DFT results

Mo5Si3 (I4/mcm), 0.2 at.% excess Mo
functional: RPBE + transition-state theory with r²SCAN vibrations
remark: the same calculation in r2SCAN missed its lab check on diffusion in compounds; a lower path may exist
E_a(Mo, ⊥ c, 300 °C) for net transport, non-tracer: 4.70 eV
lg(D_⊥c/(cm²/s)) of Mo, net-transport non-tracer diffusivity, T = 100 °C: -64.6
lg(D_⊥c/(cm²/s)) of Mo, net-transport non-tracer diffusivity, T = 300 °C: -43.0
lg(D_⊥c/(cm²/s)) of Mo, net-transport non-tracer diffusivity, T = 400 °C: -36.8

Mo3Al8 (C2/m), 0.2 at.% excess Al, cell with β = 101°
functional: r²SCAN + transition-state theory with r²SCAN vibrations
remark: this method missed its lab check on diffusion in compounds; a lower path may exist; uses lower magnetic states in which it wasn't relaxed
diffusion activation energy Q of Mo along [010] for net transport, not tracer diffusion, at 300 °C: 4.12 eV
lg D of Mo parallel to b at 100 °C, mass-transport diffusivity rather than tracer diffusivity, D in cm² s⁻¹: -57.9
lg D of Mo parallel to b at 300 °C, mass-transport diffusivity rather than tracer diffusivity, D in cm² s⁻¹: -38.5
lg D of Mo parallel to b at 400 °C, mass-transport diffusivity rather than tracer diffusivity, D in cm² s⁻¹: -33.1
frequency factor D_0 of the molybdenum net-transport diffusivity (not the tracer value), b-axis direction: 0.006 cm²/s
activation volume for net-transport (non-tracer) diffusion of Mo along the b axis: 0.76 atomic volumes

AlMo3 (Pm-3n), stoichiometric crystal
functional: r²SCAN + transition-state theory with r²SCAN vibrations
remark: this method missed its lab check on diffusion in compounds; a lower path may exist
E_a of the net-transport (non-tracer) diffusivity of Mo at 300 °C: 4.78 eV
lg D of Mo at 100 °C, mass-transport diffusivity rather than tracer diffusivity, D in cm² s⁻¹: -65.4
lg D of Mo at 300 °C, mass-transport diffusivity rather than tracer diffusivity, D in cm² s⁻¹: -42.9
lg D of Mo at 400 °C, mass-transport diffusivity rather than tracer diffusivity, D in cm² s⁻¹: -36.6
pre-exponential factor of the net-transport (not tracer) diffusion coefficient of Mo: 0.2 cm²/s
diffusion activation volume of Mo, net mass transport rather than tracer: 0.69 atomic volumes